{"compound": "tetragonal Au2RhSc3", "space_group": "P4/mmm, tetragonal", "system": "neutral missing Rh atom (V_{Rh}), periodic cell with 24 atoms", "method": "r2SCAN", "N(E) within ~0.4 eV of EF [states/eV per atom]": 0.701}
{"compound": "2H-tantalum diselenide", "system": "Pb-on-Ta substitution (Pb_{Ta}), 12.5% Pb substitution", "method": "optB88-vdW", "remark": "doubtful: the cells may differ in a second way, such as a distortion that only some of them made, so their differences needn't come from the stated change", "N(E) within ~0.4 eV of EF [states/eV per atom]": 0.626}
{"compound": "orthorhombic Ga2GdPd2Si", "space_group": "Cmmm, orthorhombic", "method": "r2SCAN", "N(E) within ~0.4 eV of EF [states/eV per atom]": 0.278, "degree of spin polarisation around EF [%]": -3.16, "G_VRH [GPa]": 63.12, "E_VRH [GPa]": 163.0, "max. Γ phonon freq. (computed cell) [1/cm]": 333.7, "largest on-site spin moment [μ_B]": 7.108}
{"compound": "SrMg6Ge2", "space_group": "P4/mmm", "system": "Bi substituting for Ge, 1 in 8", "method": "PBEsol+D3(BJ)", "N(E) within ~0.4 eV of EF [states/eV per atom]": 0.356}